With LAK on r2SCAN geometries, we obtain for an O atom (bonded to 1 In and 2 Ga; 3.26 Å from the defect) at an O vacancy (charge +2; the missing O was bonded to 1 In, 1 Ga and 1 Zn; nearest metals Zn at 2.0 Å, In at 2.3 Å, Ga at 2.9 Å, Zn at 3.2 Å and Ga at 3.3 Å) in InGaZnO4 (amorphous, low density, 4.75 g/cm³) (remark: such values missed their lab check; a learned potential made the glass) an oxygen-17 quadrupolar coupling C_Q of 5.39 MHz.